Calculated properties

Task: estimate the r2SCAN on HSE06 geometries result for the complex formed by a Ca-for-Ga substitution and an O vacancy in β-Ga2O3 (C2/m, #12) (charge state 0, S = 1/2, at the O site coordinated by 3 Ga (mean bond length 1.91 Å) and the Ga site coordinated by 6 O (mean bond length 2.00 Å), approximately C1 symmetry) (remark: this charge is never the stable one).
Answer: net spin magnetization summed over all Ca sites 0.09 electrons, net spin magnetization summed over all Ga sites 0.57 electrons and net spin magnetization summed over all O sites 0.35 electrons